Calculated properties

r2SCAN run on Cr₇V [P4/mmm] finished: volume = 11.5 Å³ per atom